Simulation summary

| Formula | Space group | Case | Functional | Remark | Result |
|---|---|---|---|---|---|
| CuCd6InO8 | P-42m | - | GGA-PBEsol | doubtful: it relaxed to a cell whose proportions differ from the given one's by over 8% | near-Fermi-level density of states (DOS, window half-width ≈ 0.4 eV) 0.349 states/eV per atom; spin polarization near the Fermi level -25.34 %; maximum spin magnetic moment on a single atom 0.225 μ_B |
| TaRuPt2 | P4/mmm | neutral Pt-on-Ru antisite, 32-atom cell | GGA-PBEsol | - | near-Fermi-level density of states (DOS, window half-width ≈ 0.4 eV) 0.473 states/eV per atom |
| AgAu3La2 | Fmmm, orthorhombic | Cd_Au center (site 1 of 2), 1/18 substitution | HSE06 | - | near-Fermi-level density of states (DOS, window half-width ≈ 0.4 eV) 0.607 states/eV per atom |
| SbTi3 | I4/mmm, tetragonal | - | r²SCAN | - | near-Fermi-level density of states (DOS, window half-width ≈ 0.4 eV) 1.009 states/eV per atom; spin polarization near the Fermi level 9.90 %; maximum spin magnetic moment on a single atom 0.780 μ_B |
| Fe2IrCo5 | I4/mmm | - | r²SCAN | - | near-Fermi-level density of states (DOS, window half-width ≈ 0.4 eV) 0.676 states/eV per atom; spin polarization near the Fermi level -62.77 %; maximum spin magnetic moment on a single atom 3.007 μ_B |
| CaF2-type CoSi2 | - | Cr_Co center, 1/8 substitution | mBEEF | - | near-Fermi-level density of states (DOS, window half-width ≈ 0.4 eV) 0.349 states/eV per atom |
| K2O6RuSc | Fm-3m, cubic | Lu_Sc center, 1/4 substitution | OFR2 | - | near-Fermi-level density of states (DOS, window half-width ≈ 0.4 eV) 0.409 states/eV per atom |
| AlLaPtSi2 | I4mm, tetragonal | - | GGA-PBEsol | - | near-Fermi-level density of states (DOS, window half-width ≈ 0.4 eV) 0.342 states/eV per atom |